r²SCAN+rVV10 gives Li2PbTcCl8 in P-1 a Pb 6s PDOS per atom integrated over occupied states of 2.0, a centroid of the occupied Pb 6s PDOS (E_VBM = 0) of -6.17 eV, a Pb 6p PDOS per atom integrated over occupied states of 1.2, a Tc 4d PDOS per atom integrated over occupied states of 5.1, a centroid of the occupied Tc 4d PDOS (E_VBM = 0) of -2.99 eV and a Cl 3p PDOS per atom integrated over occupied states of 5.5.
DFT (r2SCAN) predicts that BaCoP in P21/c has a Ba 5p PDOS per atom integrated over occupied states of 6.0, a centroid of the occupied Ba 5p PDOS (E_VBM = 0) of -14.07 eV, a Co 3d PDOS per atom integrated over occupied states of 8.0, a centroid of the occupied Co 3d PDOS (E_VBM = 0) of -1.97 eV, a P 3p PDOS per atom integrated over occupied states of 4.3 and a centroid of the occupied P 3p PDOS (E_VBM = 0) of -3.60 eV.
DFT (r2SCAN) gives Mn3RuPt12 in P4/mmm a Mn 3d PDOS per atom integrated over occupied states of 5.5, an E_F-referenced center of mass of the occupied Mn 3d partial DOS of -2.87 eV, a Ru 4d PDOS per atom integrated over occupied states of 7.0, an E_F-referenced center of mass of the occupied Ru 4d partial DOS of -3.21 eV, a Pt 5d PDOS per atom integrated over occupied states of 9.0 and an E_F-referenced center of mass of the occupied Pt 5d partial DOS of -3.50 eV.
r²SCAN+U predicts that β-lithium vanadyl arsenate has a V 3d PDOS per atom integrated over occupied states of 3.0, a centroid of the occupied V 3d PDOS (E_VBM = 0) of -3.43 eV, an As 4s PDOS per atom integrated over occupied states of 0.5, a centroid of the occupied As 4s PDOS (E_VBM = 0) of -9.91 eV, an As 4p PDOS per atom integrated over occupied states of 1.2 and a centroid of the occupied As 4p PDOS (E_VBM = 0) of -6.20 eV.
DFT (r2SCAN) gives Ti5MoBi2 in I4/mmm a Ti 3d PDOS per atom integrated over occupied states of 3.0, an E_F-referenced center of mass of the occupied Ti 3d partial DOS of -1.38 eV, a Mo 4d PDOS per atom integrated over occupied states of 5.5, an E_F-referenced center of mass of the occupied Mo 4d partial DOS of -1.85 eV, a Bi 6s PDOS per atom integrated over occupied states of 1.6 and an E_F-referenced center of mass of the occupied Bi 6s partial DOS of -12.03 eV.
DFT (r2SCAN) gives ZnGa6Al in Amm2 an Al 3p PDOS per atom integrated over occupied states of 2.0 and an E_F-referenced center of mass of the occupied Al 3p partial DOS of -4.33 eV.
r²SCAN+rVV10 gives Pb2RuCl8 in C2/m a Pb 6s PDOS per atom integrated over occupied states of 2.0, a centroid of the occupied Pb 6s PDOS (E_VBM = 0) of -6.58 eV, a Pb 6p PDOS per atom integrated over occupied states of 1.2, a Ru 4d PDOS per atom integrated over occupied states of 6.3, a centroid of the occupied Ru 4d PDOS (E_VBM = 0) of -3.25 eV and a Cl 3p PDOS per atom integrated over occupied states of 5.4.
DFT (r2SCAN) predicts that Cu3Zn2 in Fdd2 has a Cu 3d PDOS per atom integrated over occupied states of 9.8, an E_F-referenced center of mass of the occupied Cu 3d partial DOS of -3.18 eV, a Zn 3d PDOS per atom integrated over occupied states of 10 and an E_F-referenced center of mass of the occupied Zn 3d partial DOS of -7.61 eV.